Simulation summary

[r²SCAN-D4//ωB97X-D3(BJ)] the gas-phase dissociative electron attachment e⁻ + ZrCl3(NCO) → ZrCl2(NCO)⁻ + Cl (remark: not checked against measurements; a ground state's spin is unsure): 0 K thermochemical threshold energy = 3.65 eV
[r²SCAN+rVV10] initially bare TiN(111), ending in Ti, after replacing 3.2 N per nm² by 3 Cl each, 0.93 nm² cell (remark: r2SCAN+rVV10's magnetism here may be an artefact): work function Φ = 4.13 eV, Φ(modified) − Φ(unmodified) = -0.44 eV
[HSE06 on r²SCAN geometries] amorphous InGaZnO4, In atom (bonded to 4 O; 3.58 Å from the defect) at an O vacancy holding one H (charge +1; as H on metal; the missing O was bonded to 1 In, 1 Ga and 2 Zn; nearest metals Zn at 2.1 Å, Ga at 2.1 Å, In at 2.1 Å, Zn at 2.3 Å and Zn at 3.3 Å) (remark: such values missed their lab check, which had only other elements; a learned potential made the glass): nuclear quadrupole interaction constant C_Q(¹¹⁵In) = -300 MHz
[r²SCAN+rVV10] amorphous Zn2SiO4, reaction Si-O + H2O → Si-OH + H-O of one molecule with one Si-O bond, at one 1.62 Å bond picked for a low transition state, with the attacked Si bonded to 4 O, and the leaving O to 1 Si and 2 Zn at angles of 95° and 142° to the bond, in the product (remark: a learned potential made the glass; other bonds change too; the attacked bond doesn't fully break): Si–O distance (attacked atom to leaving atom) = 1.72 Å, internuclear distance r between the attacked silicon and the oxygen of the attacking molecule = 1.82 Å, interatomic distance between the reacting molecule's O and the migrating H = 2.33 Å, r(leaving O···transferred H) = 0.97 Å
[HSE06] cubic BAs (space group F-43m), interstitial Cu (remark: a lower state may be missing; this method missed its lab check): maximum stable charge state = 1 e, lower end of the stable charge-state range = 0.00 e
[transition-state theory on rev-vdW-DF2//r²SCAN+rVV10 (no better than guessing on published processes)] bare NiSi(010), in the setting Pnma, whose b is the shortest axis versus amorphous SiO2 with 4.1 OH per nm², initial uptake of MoCl5 after the inhibitor aniline (100 Pa; a full layer wherever it stays), partial pressure of the precursor: 10 Pa (remark: this method missed its lab check on sticking probabilities; first steps on ideal surfaces, not a film's selectivity; one patch of a glass that a learned potential made; the slab has a lower form; this approach missed its lab check on selectivity; uptake on NiSi(010) is rough; uptake on SiO2 may be too low): log₁₀ of the uptake-rate ratio of NiSi(010) to SiO2 at 250 °C = 2.0
[harmonic transition-state theory on RPBE//rev-vdW-DF2] the reaction Si3H8* → SiH3SiHSiH3* + H* on Si-terminated TaSi2(10-12) (remark: an adsorbate has partly split; the barrier may be too low, as DFT didn't follow the whole path; it probably has a faster way to split): log10 of the reverse rate coefficient in s⁻¹ per surface site at 300 °C, for unit coverages of the reacting species = 7.0
[DD-RSH-CAM] ZnTe, Sb at the Te position (remark: spin-orbit coupling matters here, and is left out; not converged with the cell's size; a lower state may be missing; a charge may not be stable; this method missed its lab check): (+/0) CTL above the VBM = 0.05 eV, (+/0) CTL below the CBM = 2.75 eV
[HSE06] V_O in a-In-Ga-O (In:Ga = 3:1), 180-atom cell, configuration 2 (remark: a learned potential made the glass; not checked against measurements): long-range Em from the lowest-energy site in the +2 charge state = 1.75 eV
[r²SCAN] CrB-type CaSi(010), Ca termination, smooth bare surface, terminated with the top layer 0.75 Å above the next ((Si)) layer, (1×1) surface cell: change in the topmost interlayer distance, relative to its unrelaxed value = -12.2 %
[rev-vdW-DF2] reaction CCHCHCHCHO* + O* → CCHCHCHCO* + OH* on the Ni(111) surface: C–H distance in the transition state, breaking bond = 1.42 Å, H···O distance in the TS geometry (bond making) = 1.26 Å, magnitude of the imaginary frequency at the transition state in the rigid-slab approximation = 1554 1/cm, net atomic Bader charges summed over the adsorbate in the transition state = -1.70 e, ZPE difference between transition state and initial state = -0.17 eV
[r²SCAN with semicore states] amorphous indium gallium zinc oxide with an atomic ratio of In:Ga:Zn = 2:1:1, O atom (bonded to 4 In at 2.17 to 2.24 Å), defect-free quenched configuration #3 (remark: such values missed their lab check; a learned potential made the glass): ¹⁷O QCC (C_Q) = 2.42 MHz
[rev-vdW-DF2] the reaction Co(tmeda)Cl2* + SiI3* → Co(tmeda)Cl* + SiClI3* on Co/Si-terminated CoSi(100), tmeda: tetramethylethylenediamine (remark: this method missed its lab check; close to its periodic image, so may depend on the cell's size; the barrier may be too low, as DFT didn't follow the whole path; the barrier may be far too high, as the path may not begin at the reactant's lowest pose): E_act vs. separately adsorbed reactants = 1.88 eV
[optB88-vdW//rev-vdW-DF2] monatomic hydrogen adsorbed on the (111) facet of Rh after adsorption of ethyl-Cp groups to an areal density of 1.9 nm⁻², slab area 1.57 × 10⁻¹⁴ cm² per cell (remark: the same calculation in rev-vdW-DF2 missed its lab check on clean surfaces): reaction energy of formation from gaseous H2 = -0.42 eV
[HSE06 on r²SCAN+rVV10 geometries] nonpolar layered hexagonal GaN in which the layers are held flat, magnesium substitutes for 12.5% of the cations and 4.17% of the nitrogen sites are left empty to compensate, fully relaxed, single Ga42Mg6N46 SQS (remark: this method missed its lab check): computed energy band gap (counting any defect levels) = 0.92 eV
[rev-vdW-DF2] PF3 adsorbed on Ru(0001), slab area 1.02 × 10⁻¹⁴ cm² per cell: average adsorption energy per adsorbate at a coverage of 1.0 nm⁻² (negative if bound) = -1.81 eV, average adsorption energy per adsorbate at a coverage of 2.0 nm⁻² (negative if bound) = -1.82 eV, average adsorption energy per adsorbate at a coverage of 2.9 nm⁻² (negative if bound) = -1.83 eV, average adsorption energy per adsorbate at a coverage of 3.9 nm⁻² (negative if bound) = -1.83 eV, average adsorption energy per adsorbate at a coverage of 4.9 nm⁻² (negative if bound) = -1.66 eV, average adsorption energy per adsorbate at a coverage of 5.9 nm⁻² (negative if bound) = -1.45 eV
[HSE06] HfO2 (space group Pca21), C on Hf's site (remark: a further charge may be stable): lower end of the stable charge-state range = -4 e
[r²SCAN+rVV10] hydroxylated (0001) surface of α-Al2O3 with a bridging OH density of 15.3 nm⁻², Hf atom (in C9H24HfN3; bonded to 3 N, and to 3 O of the surface) of the adsorbed product of the step O-H* + Hf(NEtMe)4 → O-Hf(NEtMe)3* + HNEtMe, θ = 0.73 nm⁻² (remark: the product may have lower forms): shortest Hf–N bond length = 2.06 Å, maximum bond distance r_max(Hf–N) = 2.11 Å, shortest Hf(adsorbate)–O(surface) bond length = 2.08 Å, maximum Hf–O bond distance to the substrate = 2.36 Å, height z (z = 0 at the top heavy atom of the adsorbate-free surface) = 1.8 Å
[LDA] tetragonal (P42/nmc) Hf0.5Zr0.5O2 with Sr on 3.12% of the cation sites and compensating vacancies on 1.56% of the O sites, clamped to the polar phase's (001) plane at 0% biaxial strain, in its own lowest orientation, one quasi-random Zr16Hf15SrO63 cell (remark: not checked against measurements; the tetragonal cell is distorted, and is tetragonal only on average): smallest of the three pseudocubic lattice parameters = 5.003 Å, middle pseudocubic lattice parameter = 5.047 Å, long-axis lattice parameter of the pseudocubic cell = 5.207 Å
[PBEsol] wz-GaN with a cation-site Gd concentration of 16.7%, (0001) film, εxx = εyy = +2%, single SQS cell (Ga40Gd8N48), single ferroelectric domain (remark: not checked against measurements): e33 = 1.61 C/m², e31 = -0.41 C/m², e15 = -0.21 C/m², effective piezoelectric stress coefficient e31,f of a clamped film = -1.06 C/m²
[r²SCAN ΔSCF on r²SCAN+rVV10 geometries] α-cristobalite SiO2(101) surface with 4.9 single silanol groups per nm², Hf atom (in C3H7Cl2HfO; bonded to O and 2 Cl, and to 2 O of the surface) of the adsorbed product of the step O-HfCl3* + iPrOH → O-HfCl2(OiPr)* + HCl (earlier: HfCl4 binds at O-H and loses Cl as HCl), θ = 0.61 nm⁻² (remark: not checked against measurements; the product may have lower forms; less sure for a transition metal in a compound): Hf 4f7/2 BE shift from Hf with 4 bonded Cl neighbors in HfCl4 vapor = -1.57 eV, Hf 4f7/2 binding-energy shift excluding final-state relaxation, relative to Hf coordinated to 4 Cl in gaseous HfCl4 = -1.01 eV, electronic relaxation part of the hafnium 4f7/2 XPS shift, referenced to Hf attached to 4 Cl in HfCl4 vapour = -0.56 eV
[HSE06] 3C-SiC (space group F-43m), Na on C's site, with the pure elements as reservoirs (remark: not converged with the cell's size; not checked against measurements): formation energy E_f of the defect with charge +1 for a Fermi level at the top of the valence band = 7.59 eV
[r²SCAN+rVV10] clean (110) facet of Mo, reaction HfCl4 → HfCl3* + Cl* at a full inhibitor layer of bis(dimethylamino)dimethylsilane (bound by SiMe2(NMe2)2 → SiC6H17N2* + ½ H2; 2.0 per nm²), 1.54 nm² of surface per supercell (remark: the inhibitors move aside, over an unknown barrier): d(Hf–Cl) of the reacting pair at the TS = 2.98 Å, d(Cl–Mo) of the reacting pair at the TS = 3.79 Å
[PBEsol ΔSCF on HSE06 geometries] all-amorphous HfO2-on-Al2O3 stack, Hf atom (bonded to 5 O at 2.02 to 2.46 Å and 1 Hf at 3.43 Å; 1.7 Å from the defect's centre; 4.4 Å into the amorphous HfO2 from the interface) at an O vacancy (charge 0; 3.1 Å into the amorphous HfO2 from the interface) in a stack (remark: atoms' shifts narrowly missed their lab check; one small model of the interface; the frozen core made Hf's shifts 21% too large in test molecules): Hf 4f binding energy shift relative to the average inside the defect-free amorphous HfO2 = -0.31 eV, initial-state (IS) core-level shift ΔEIS of Hf 4f, with the mean binding energy inside the defect-free amorphous HfO2 taken as zero = 0.12 eV, core-hole relaxation contribution to the Hf 4f chemical shift vs. the defect-free a-HfO2 interior average = -0.43 eV